Simulation summary

| Compound | Symmetry | Method | Result |
|---|---|---|---|
| orthorhombic PdAu2Zn4 | #65 | DFT-r2SCAN | electric field gradient Vzz at Au 11.1 ×10²¹ V/m²; quadrupole asymmetry parameter for gold 0.19 |
| tetragonal V2Fe2Au | #127 | DFT-r2SCAN | electric field gradient Vzz at Au 16.8 ×10²¹ V/m²; quadrupole asymmetry parameter for gold 0.00; Au NQCC (absolute value) 222 MHz; highest ν_NQR(Au) 111 MHz |